First-principles data

Formula & System & Theory & Remark & Result \\
\hline
amorphous In-Ga-Zn oxide (In:Ga:Zn = 3:1:2) & In atom (bonded to 5 O; 3.59 Å from the defect) at interstitial H (charge -1; as a hydroxyl; nearest metals Ga at 2.4 Å, In at 2.6 Å, In at 2.7 Å, Zn at 3.3 Å and In at 3.6 Å) & HSE06 on r2SCAN geometries & such values missed their lab check, which had only other elements; a learned potential made the glass; it may ionize in a larger cell; metals trap two of the electrons, and in HSE06 such forms are almost never as stable as charge +1 & nuclear quadrupole interaction constant C_Q(¹¹⁵In) -220 MHz \\
InGaZnO$_4$ (amorphous, low density, 4.75 g/cm³) & In atom (bonded to 5 O; 3.86 Å from the defect) at interstitial H (charge -1; as a hydroxyl; nearest metals Ga at 2.3 Å, Zn at 2.4 Å, In at 2.6 Å, Zn at 2.9 Å and In at 3.0 Å) & DFT (r2SCAN) & such values missed their lab check, which had only other elements; a learned potential made the glass; metals trap two of the electrons, and in HSE06 such forms are almost never as stable as charge +1; the sign means little, as η is near 1 & nuclear quadrupole interaction constant C_Q(¹¹⁵In) 195 MHz; electric field gradient asymmetry parameter 0.99 \\
amorphous In-Ga-O with In:Ga = 3:1 & In atom (bonded to 5 O; to 6 O without the defect; 2.63 Å from the defect) at interstitial H (charge +1; as a hydroxyl; nearest metals In at 2.6 Å, In at 2.7 Å, In at 2.8 Å, In at 2.9 Å and In at 3.0 Å) & DFT (r2SCAN) & such values missed their lab check, which had only other elements; a learned potential made the glass; includes a lasting rearrangement of the glass & nuclear quadrupole interaction constant C_Q(¹¹⁵In) 223 MHz; electric field gradient asymmetry parameter 0.70 \\
amorphous In2O3 & In atom (bonded to 5 O at 2.08 to 2.21 Å) (the 2nd highest in coupling of 3 such), defect-free, quenched sample 1 & r2SCAN with semicore states & such values missed their lab check, which had only other elements; a learned potential made the glass & nuclear quadrupole interaction constant C_Q(¹¹⁵In) 171 MHz \\
non-crystalline In–Ga–Zn oxide with [In]:[Ga]:[Zn] = 4:1:1 & In atom (bonded to 5 O; 3.73 Å from the defect) at interstitial H (charge -1; as H on metal; nearest metals Zn at 1.6 Å, In at 1.8 Å, In at 3.0 Å, Ga at 3.2 Å and In at 3.2 Å) & HSE06 on r2SCAN geometries & such values missed their lab check, which had only other elements; a learned potential made the glass; usually not the lowest form at this charge & nuclear quadrupole interaction constant C_Q(¹¹⁵In) 119 MHz \\
non-crystalline In–Ga–Zn oxide with [In]:[Ga]:[Zn] = 1:1:2 & In atom (neighbours O at 2.06, 2.10, 2.28 and 2.33 Å; H at 1.72 Å; nearest metal Zn at 3.06 Å; 1.72 Å from the defect) at an O vacancy holding two H (charge +2; as one H on metal and a hydroxyl; the missing O was bonded to 2 In and 2 Zn; nearest metals In at 2.0 Å, Zn at 2.5 Å, In at 2.8 Å, Zn at 3.1 Å and Zn at 3.5 Å) & LAK on r2SCAN geometries & such values missed their lab check, which had only other elements; a learned potential made the glass; the sign means little, as η is near 1 & nuclear quadrupole interaction constant C_Q(¹¹⁵In) -351 MHz; electric field gradient asymmetry parameter 0.95 \\
non-crystalline In–Ga–Zn oxide with [In]:[Ga]:[Zn] = 4:2:3 & In atom (bonded to 4 O at 1.99 to 2.12 Å), melt-quench model no. 3, without defects & LAK on r2SCAN geometries & such values missed their lab check, which had only other elements; a learned potential made the glass & nuclear quadrupole interaction constant C_Q(¹¹⁵In) -278 MHz \\
non-crystalline In–Ga–Zn oxide with [In]:[Ga]:[Zn] = 10:1:1 & In atom (bonded to 5 O at 2.10 to 2.23 Å), melt-quench model no. 4, without defects & LAK on r2SCAN geometries & such values missed their lab check, which had only other elements; a learned potential made the glass & nuclear quadrupole interaction constant C_Q(¹¹⁵In) -150 MHz \\
amorphous In-Zn oxide (In:Zn = 2:1) & In atom (bonded to 5 O at 2.04 to 2.24 Å) (the higher in coupling of 2 such), defect-free, quenched sample 2 & DFT (r2SCAN) & such values missed their lab check, which had only other elements; a learned potential made the glass & nuclear quadrupole interaction constant C_Q(¹¹⁵In) 179 MHz; electric field gradient asymmetry parameter 0.68 \\
amorphous In-Zn-O with In:Zn = 1:1 & In atom (bonded to 6 O; 2.60 Å from the defect) at interstitial H (charge -1; as a hydroxyl; nearest metals In at 2.6 Å, In at 2.6 Å, Zn at 2.7 Å, In at 2.7 Å and Zn at 2.7 Å) & HSE06 on r2SCAN geometries & such values missed their lab check, which had only other elements; a learned potential made the glass; the structure isn't a minimum in HSE06; it may ionize in a larger cell; metals trap two of the electrons, and in HSE06 such forms are almost never as stable as charge +1; includes a lasting rearrangement of the glass & nuclear quadrupole interaction constant C_Q(¹¹⁵In) 111 MHz \\
non-crystalline In–Ga–Zn oxide with [In]:[Ga]:[Zn] = 2:2:1 & In atom (bonded to 6 O at 2.07 to 2.53 Å), melt-quench model no. 5, without defects & HSE06 on r2SCAN geometries & such values missed their lab check, which had only other elements; a learned potential made the glass & nuclear quadrupole interaction constant C_Q(¹¹⁵In) -118 MHz \\
amorphous In-Ga oxide (In:Ga = 2:1) & In atom (bonded to 6 O; 3.71 Å from the defect) at interstitial H (charge -1; as H on metal; nearest metals In at 1.9 Å, In at 2.0 Å, In at 2.4 Å, Ga at 2.7 Å and Ga at 3.2 Å) & DFT (r2SCAN) & such values missed their lab check, which had only other elements; a learned potential made the glass; usually not the lowest form at this charge & nuclear quadrupole interaction constant C_Q(¹¹⁵In) -205 MHz; electric field gradient asymmetry parameter 0.41 \\
non-crystalline In–Ga–Zn oxide with [In]:[Ga]:[Zn] = 2:1:2 & In atom (bonded to 5 O; 3.69 Å from the defect) at interstitial H (charge +1; as a hydroxyl; nearest metals Ga at 2.3 Å, Ga at 2.5 Å, Zn at 2.7 Å, Ga at 3.3 Å and In at 3.3 Å) & HSE06 on r2SCAN geometries & such values missed their lab check, which had only other elements; a learned potential made the glass; includes a lasting rearrangement of the glass; the sign means little, as η is near 1 & nuclear quadrupole interaction constant C_Q(¹¹⁵In) 248 MHz \\